Calculated properties

Formula & Symmetry & System & Functional & Result \\
\hline
Y2HfP3 & I4/mmm & neutral Hf-on-Y antisite, 30-atom cell & r²SCAN & mean outward shift of the defect site's first shell of neighbours -0.095 Å; largest shift of a host atom 0.102 Å \\
Mg2Pb2SnS5 & R3m & Se substituting for S (site 1 of 5), 1 in 15 & r²SCAN & lattice constant a 3.978 Å; lattice constant c 49.97 Å; mean distance from the doped site to its 6 nearest neighbours 2.894 Å; change in volume per atom 0.874 % \\
Mg$_6$IrZn & I4/mmm, tetragonal & - & HSE & density of states within about 0.4 eV of the Fermi level 0.256 states/eV per atom \\
Zr3Ni4Sb2As2 & Fmm2 & neutral As-on-Sb antisite, 33-atom cell, from the pure elements & GGA-PBEsol & defect formation energy -0.26 eV \\
CaAu$_2$GaAl & - & thin (100)-oriented layer, about 8 Å thick, with Mg for the outermost Al & MS-B86bl & density of states within about 0.2 eV of the Fermi level 0.555 states/eV per atom \\
Ga$_4$BP$_4$Sb & R3m, rhombohedral & (11-20) face, 7.6 Å film & r2SCAN+D4 & ionization potential 5.00 eV \\
Na8SbSe7 & Cm & middle pair & GGA-PBEsol & calculated gap between filled and empty levels 0.000 eV \\
YAg$_5$ & F-43m, cubic & substitutional platinum impurity at the silver site (6-fold site), 1 in 20 & r2SCAN+SOC & density of states within about 0.4 eV of the Fermi level 0.459 states/eV per atom \\
Cu3AsS4 & I-42m & Ir substituting for As, 1 in 4 & GGA-PBEsol & substitution energy 0.24 eV \\
Ag3AsS4 & Pmn21 & - & HSE & calculated band gap 1.64 eV \\
SrPtCu4 & P-6m2 & Pd substituting for Cu (6-fold site), 1 in 24 & LDA & density of states within about 0.4 eV of the Fermi level 0.287 states/eV per atom \\
alpha-ZrSi & Pnma, orthorhombic & (110) face, 8.3 Å film & GGA-PBEsol & surface energy 2.07 J/m² \\